an m-ZrO2 (-111) slab in vacuum (P21/c, 3 cation layers) (H2O coverage of 4 per 44 Å² on each side) was studied in HSE06 on r2SCAN+rVV10 geometries (remark: the same calculation in r2SCAN+rVV10 missed its lab check), where its surface energy (mean of both faces, relative to the crystal and free H2O at 0 K) equals -0.29 J m-2 and its integral adsorption energy per H2O, starting from the uncovered film (negative for exothermic uptake) equals -0.922 eV.